Simulation summary

Formula & Symmetry & System & Method & Remark & Result & lab value \\
\hline
orthorhombic YMnGe & Pnma & neutral missing Ge atom, 24-atom cell, from the pure elements & PBEsol & - & formation enthalpy 3.71 eV & - \\
3R-CuGaO$_{2}$ & - & Mn-on-Cu substitution, 25% Mn & r2SCAN+rVV10 & - & net spin magnetic moment per cell 4.032 μB; maximum local spin moment 3.587 μB & - \\
trigonal Mg$_{6}$Pt$_{2}$Ag & P-3m1 & (10-10) surface, 4.0 Å film & PBEsol & - & surface energy per unit area 0.98 J/m² & - \\
orthorhombic WIr & Cmmm & - & r2SCAN & - & electronic DOS in a window of about ±0.4 eV centered on the Fermi energy 0.679 states/eV per atom & - \\
tetragonal Al & I4/mmm & (110) surface, 10.0 Å film & r2SCAN & doubtful & electronic DOS in a window of about ±0.2 eV centered on the Fermi energy 0.380 states/eV per atom & - \\
TiCu5Ag3 & Imm2 & - & PET-OMat-S (machine-learned potential) & - & B$_{0}$ 113 GPa & - \\
β-PbO2 & P42/mnm & (001) surface, 5.1 Å film & r2SCAN & - & calculated bandgap energy 0.52 eV & bulk PbO2 (β, P42/mnm): optical gap = 1.7 eV \\
tetragonal BaMgAu$_{2}$Zn & I-4m2 & (100) surface, 4.3 Å film & PBEsol & - & electronic DOS in a window of about ±0.2 eV centered on the Fermi energy 0.442 states/eV per atom & - \\